r2SCAN+D4 gives the (100) surface of AgKTe (P4/nmm, no. 129) (9.4 Å thick) an electron affinity of 2.28 eV.